crystal  symmetry  system  functional  computed Eg,surf [eV]
SnSbBS₄(001) slab  P2₁  SbS termination above BS  r2SCAN+rVV10  1.80